compound & symmetry & theory & energy of mixing from Sr6ZrO8 and Ba6ZrO8 in the Fm-3m structure [meV/atom] \\
\hline
Ba3Sr3ZrO8 & C2/m & DFT-HSE06 & 26.91 \\